First-principles data

## cubic Mg6SnSiNF (F-43m, cubic), uniaxial ε_[111] = -2.4%, ε⊥ = 0
revTPSS results
strain energy Es: 4.696 meV per atom
uniaxial stress (+ tensile, − compressive): -3.352 GPa

## cubic PdAuAl2 (Fm-3m, cubic)
TM results
calculated VBM–CBM gap: 0.00 eV